Computed values

Within r²SCAN ΔSCF on r²SCAN+rVV10 geometries, a surface O atom (bonded to 2 Ti, and to Hf of the adsorbate; level with the adsorbate-free surface's top heavy atom; one of 2 alike) beside the adsorbed product of the step Hf(NMe2)4 → Hf(NMe2)3* + NMe2* on clean anatase TiO2(101) (surface concentration Γ = 0.86 nm⁻²) (remark: its lab check passed, but had no case like this; the product may have lower forms) is found to have a core-level O 1s binding energy (from the vacuum level of the adsorbate-free surface, calibrated to one measured line) of 535.60 eV, a core-level O 1s binding-energy shift (relative to the substrate's own line) of 0.02 eV, an initial-state part of the O 1s shift (relative to the substrate's own line) of -0.12 eV and a final-state (screening) part of the O 1s shift (relative to the substrate's own line) of 0.14 eV.

Within HSE06 ΔSCF on r²SCAN+rVV10 geometries, a surface O atom (bonded to H and 2 Al, and to Mg of the adsorbate; donating an H bond to O; 1.3 Å below the adsorbate-free surface's top heavy atom) beside intact adsorbed MgCp2 on amorphous Al2O3 with 7.2 OH per nm² (coverage 0.90 per nm²) (remark: its lab check passed, but had no case like this; one small patch, and a learned potential made the glass; the surface is metastable, as it has a lower form; partly dissociated, with a bond stretched by over 18%; a bond of the surface opens) is found to have a core-level O 1s binding energy (from the vacuum level of the adsorbate-free surface, calibrated to one measured line) of 537.31 eV and a core-level O 1s binding-energy shift (relative to the substrate's own line) of 1.31 eV.

An O atom (bonded to 3 Hf at 2.06 to 2.07 Å; 2.4 Å from the defect's centre; 3.9 Å into the amorphous HfO2 from the electrode's outer plane) at an O vacancy (1.8 Å into the amorphous HfO2 from the electrode's outer plane) in a stack of Ti3AlC(001)/a-HfO2/Ti3AlC(001) MIM structure was studied in PBEsol ΔSCF on r²SCAN geometries (remark: atoms' shifts narrowly missed their lab check; one small model of the interface; the stack's own moments are left out; the oxide's binding energies are probably too high), where its core-level O 1s binding energy (from the Fermi level, calibrated to one measured line) equals 530.98 eV.

Within PBEsol ΔSCF on r²SCAN+rVV10 geometries, a surface O atom (bonded to H and Si, and to Hf of the adsorbate; donating an H bond to O; 0.1 Å below the adsorbate-free surface's top heavy atom) beside intact adsorbed HfBr4 on hydroxylated α-cristobalite SiO2(101) (single silanols, 4.9 OH/nm²) (surface concentration Γ = 0.61 nm⁻²) (remark: its lab check passed, but had no case like this) is found to have a core-level O 1s binding energy (from the vacuum level of the adsorbate-free surface, calibrated to one measured line) of 539.22 eV and a core-level O 1s binding-energy shift (relative to the substrate's own line) of 1.28 eV.

An O atom (bonded to C, and to W of the surface) of intact adsorbed tricarbonyl(2,3-dimethylbutadiene)ruthenium on pristine W(110) (surface concentration Γ = 0.88 nm⁻²) was studied in r²SCAN ΔSCF on r²SCAN+rVV10 geometries (remark: its lab check passed, but had no case like this; at best metastable, as a reacted form is lower), where its core-level O 1s binding energy (from the Fermi level, calibrated to one measured line) equals 530.74 eV.

Within PBEsol ΔSCF on r²SCAN+rVV10 geometries, a surface O atom (bonded to 3 Zn, and to Zn of the adsorbate; level with the adsorbate-free surface's top heavy atom) beside the adsorbed product of the step O-H* + ZnEt2 → O-ZnEt* + C2H6 on hydroxylated w-ZnO(0001) with a bridging OH coverage of 5.6 nm⁻² (surface concentration Γ = 0.92 nm⁻²) (remark: its lab check passed, but had no case like this; the slab has an unscreened polarization field; the slab's own field lowers the top's lines by roughly 0.2 eV against the substrate's; the product may have lower forms) is found to have a core-level O 1s binding energy (from the vacuum level of the adsorbate-free surface, calibrated to one measured line) of 532.84 eV and a core-level O 1s binding-energy shift (relative to the substrate's own line) of -0.69 eV.

An O atom (bonded to 4 Hf at 2.05 to 2.22 Å; 2.6 Å from the defect's centre; 4.5 Å into the monoclinic HfO2(010) from the electrode's outer plane) at interstitial O (2.0 Å into the monoclinic HfO2(010) from the electrode's outer plane) in a stack of MIM structure with a monoclinic HfO2(010) dielectric, TiN(001) electrodes and 3.7 × 10¹⁴ cm⁻² of excess O was studied in r²SCAN ΔSCF (remark: atoms' shifts narrowly missed their lab check; one small model of the interface; includes a wider rearrangement of the stack; the oxide's binding energies are probably too high), where its core-level O 1s binding energy (from the Fermi level, calibrated to one measured line) equals 531.33 eV.

An O atom (bonded to 2 Si of the surface) of reacted MoO2Cl2 (split into Cl2HMoO (with H from the slab, on Si) and O (on Si)) on Si(100)-(2×1) with two H atoms per dimer, one at each end (surface concentration Γ = 0.85 nm⁻²) was studied in HSE06 ΔSCF on r²SCAN+rVV10 geometries (remark: its lab check passed, but had no case like this; other products may be lower), where its core-level O 1s binding energy (from the vacuum level of the adsorbate-free surface, calibrated to one measured line) equals 535.71 eV.

Within PBEsol ΔSCF on r²SCAN+rVV10 geometries, a surface O atom (bonded to Zn and 2 In, and to Mg of the adsorbate; 1.8 Å below the adsorbate-free surface's top heavy atom) beside reacted MgCp2 (split into C5H5Mg (on O and Zn) and C5H5 (on In)) on bare amorphous InGaZnO4 (coverage 0.86 per nm²) (remark: its lab check passed, but had no case like this; one small patch, and a learned potential made the glass; other products may be lower) is found to have a core-level O 1s binding energy (from the vacuum level of the adsorbate-free surface, calibrated to one measured line) of 535.92 eV and a core-level O 1s binding-energy shift (relative to the substrate's own line) of -0.17 eV.

A surface O atom (bonded to 3 Mo, and to Mg of the adsorbate; 0.1 Å above the adsorbate-free surface's top heavy atom; one of 2 alike) beside intact adsorbed MgCp2 on Mo(110) slab with a p(2×1) array of O adatoms in threefold-coordinated hollows (½ monolayer) (surface concentration Γ = 0.89 nm⁻²) was studied in RPBE ΔSCF on r²SCAN+rVV10 geometries (remark: its lab check passed, but had no case like this; partly dissociated, with a bond stretched by over 18%), where its core-level O 1s binding energy (from the Fermi level, calibrated to one measured line) equals 530.41 eV.

Within PBEsol ΔSCF on r²SCAN+rVV10 geometries, an O atom (bonded to C, and to Ge of the surface) of intact adsorbed acetic acid on clean (100) surface of germanium with p(2×2) ordering of buckled dimers (surface concentration Γ = 0.78 nm⁻²) (remark: less sure, as electrons probably drifted into a level that the hole pulls down) is found to have a core-level O 1s binding energy (from the vacuum level of the adsorbate-free surface, calibrated to one measured line) of 538.05 eV.

Within r²SCAN ΔSCF on r²SCAN+rVV10 geometries, a surface O atom (bonded to 3 Hf, and to W of the adsorbate; 1.1 Å below the adsorbate-free surface's top heavy atom) beside the adsorbed product of the step O-H* + WF6 → O-WF5* + HF on hydroxylated m-HfO2(-111) slab with 2.3 singly coordinated and 2.3 bridge-bonded OH groups per nm² of surface (surface concentration Γ = 0.76 nm⁻²) (remark: its lab check passed, but had no case like this; the product may have lower forms) is found to have a core-level O 1s binding energy (from the vacuum level of the adsorbate-free surface, calibrated to one measured line) of 536.13 eV, a core-level O 1s binding-energy shift (relative to the substrate's own line) of 0.93 eV, an initial-state part of the O 1s shift (relative to the substrate's own line) of 0.75 eV and a final-state (screening) part of the O 1s shift (relative to the substrate's own line) of 0.18 eV.

An O atom (bonded to H and C, and to Al of the surface; donating an H bond to O) of intact adsorbed hexafluoroacetylacetone (enol) on clean NiAl(110) slab (surface concentration Γ = 1.08 nm⁻²) was studied in RPBE ΔSCF on r²SCAN+rVV10 geometries (remark: its lab check passed, but had no case like this), where its core-level O 1s binding energy (from the Fermi level, calibrated to one measured line) equals 533.13 eV.

Within r²SCAN ΔSCF on r²SCAN+rVV10 geometries, an O atom (in CH3O; bonded to C, and to 3 La of the surface; accepting an H bond from O) of reacted MeOH (split into CH3O (on La) and H (on La and O)) on clean hexagonal La2O3(0001) (surface concentration Γ = 0.83 nm⁻²) (remark: its lab check passed, but had no case like this; other products may be lower; a little less sure, as it converged slowly) is found to have a core-level O 1s binding energy (from the vacuum level of the adsorbate-free surface, calibrated to one measured line) of 535.03 eV.

An O atom (bonded to C and Si, and to Ru of the surface; one of 3 alike) of intact adsorbed Si(OEt)4 on bare Ru(0001) (coverage 0.99 per nm²) was studied in PBEsol ΔSCF on r²SCAN+rVV10 geometries (remark: its lab check passed, but had no case like this; the hole is probably overscreened in this small cell), where its core-level O 1s binding energy (from the Fermi level, calibrated to one measured line) equals 533.13 eV.

An O atom (bonded to Mo, and to Ti of the surface; accepting an H bond from O) of intact adsorbed MoOCl4 on TiN(111), with a full layer of O in the places of the next N, and H on one O in three (coverage 1.08 per nm²) was studied in PBEsol ΔSCF on r²SCAN+rVV10 geometries (remark: its lab check passed, but had no case like this; an idealized termination; a bond of the surface opens), where its core-level O 1s binding energy (from the Fermi level, calibrated to one measured line) equals 530.42 eV.

An O atom (bonded to 3 Ti at 2.19 to 2.21 Å and 2 Zr at 2.32 to 2.39 Å; 3.0 Å from the defect's centre; 1.4 Å outside the electrode's outer plane that the polarization points away from) at C on O's site (1.4 Å outside the electrode's outer plane that the polarization points away from) in a stack of orthorhombic Hf0.5Zr0.5O2 between TiN(111) electrodes with 5.6 more O per nm² was studied in r²SCAN ΔSCF (remark: atoms' shifts narrowly missed their lab check; one small model of the interface; the oxide has a head-to-head domain wall; the oxide's binding energies are probably too high), where its core-level O 1s binding energy (from the Fermi level, calibrated to one measured line) equals 531.29 eV.

A surface O atom (bonded to Ir, and to Mo of the adsorbate; 0.8 Å above the adsorbate-free surface's top heavy atom) beside intact adsorbed MoF6 on Ir(111), with a quarter layer of O in fcc hollows (2×2) (coverage 0.98 per nm²) was studied in PBEsol ΔSCF on r²SCAN+rVV10 geometries (remark: its lab check passed, but had no case like this; partly dissociated, with a bond stretched by over 18%; a bond of the surface opens), where its core-level O 1s binding energy (from the Fermi level, calibrated to one measured line) equals 530.47 eV.

A surface O atom (bonded to H and 5 Mg; donating an H bond to Br; 0.1 Å above the adsorbate-free surface's top heavy atom) beside reacted HBr (split into Br (on Mg) and H (on O)) on clean MgO(100) slab (surface concentration Γ = 0.71 nm⁻²) was studied in HSE06 ΔSCF on r²SCAN+rVV10 geometries (remark: its lab check passed, but had no case like this; other products may be lower), where its core-level O 1s binding energy (from the vacuum level of the adsorbate-free surface, calibrated to one measured line) equals 535.84 eV and its core-level O 1s binding-energy shift (relative to the substrate's own line) equals 2.15 eV.

Within HSE06 ΔSCF, the mean line of the regular O atoms inside the amorphous SiO2 in a stack of SiO2/Si0.5Ge0.5(001) strained to Si (remark: one small model of the interface; the alloy is an ordered stand-in) is found to have a core-level O 1s binding energy (from the valence band maximum of Si0.5Ge0.5, calibrated to one measured line) of 532.85 eV.